We ran PBEsol on PdPtZr₂ (space group Cmmm) and found that its formation energy is -0.78 eV/atom.

We ran PBEsol on NbHfLaO₆ (space group P-31c) and found that its formation energy is -3.26 eV/atom.

We ran r²SCAN on YCaNO (space group P4/mmm) and found that its formation energy is -2.59 eV/atom.

When IrHfGe (space group P-6m2) is calculated with rSCAN, the formation energy is -0.82 eV/atom.

We ran MACE-MPA-0 (machine-learned potential) on GaAlTe₅ (space group I-4) and found that its formation energy is -0.30 eV/atom.

We ran SCAN+rVV10 on LuSeF (space group P4/nmm) and found that its formation energy is -3.04 eV/atom.

We ran r2SCAN+D3(BJ) on Ti2S3Te (space group P3m1) and found that its formation energy is -1.40 eV/atom.

When Au₃Pt (space group P-6m2) is calculated with HSE06 (remark: doubtful: it includes the strain energy of another functional's geometry), the formation energy is 0.02 eV/atom.

We ran HSE06 on Ge₅SSe₃Te (space group R3m) and found that its formation energy is -0.14 eV/atom.

When Sc₃AlO₆ (space group R3) is calculated with HSE06 (remark: doubtful: it includes the strain energy of another functional's geometry), the formation energy is -3.54 eV/atom.

We ran r²SCAN on PbZn3Se2Te2 (space group Cm) and found that its formation energy is -0.56 eV/atom.

We ran PBEsol on TlAgK₂I₄ (space group P2/m) and found that its formation energy is -1.03 eV/atom.